DFT results

Formula	System	Method	Remark	O K-edge absorption onset at a cross section of 0.25 Mb [eV]	Centroid energy of the O K-edge absorption spectrum between 528 and 548 eV [eV]	Photon energy hν of the single maximum in the O K-edge photoabsorption cross-section [eV]
InGaZnO₄ in the amorphous state	O atom (neighbours Ga at 1.80 Å (which has 4 O), Zn at 1.90 Å (4 O), Zn at 1.95 Å (4 O)), pristine structure from quench run 2, 1 eV line broadening, absolute energy scale set by the measured peak of ZnO	r2SCAN with a full core hole	such values missed their lab check; a learned potential made the glass	532.29	538.46	535.4
amorphous In-Ga-Zn oxide (In:Ga:Zn = 1:3:6)	O atom (of a hydroxyl; neighbours Zn at 2.03 Å (which has 4 O), Zn at 2.11 Å (5 O), In at 2.28 Å (5 O); H at 1.002 Å; 1.0 Å from the defect) at interstitial H (charge +1; as a hydroxyl; nearest metals Zn at 2.4 Å, Zn at 2.5 Å, Zn at 2.7 Å, Ga at 2.9 Å and In at 2.9 Å), 1 eV broadening, energy scale calibrated to ZnO's measured peak	r2SCAN with half a core hole	such values missed their lab check; a learned potential made the glass	533.58	539.78	539.8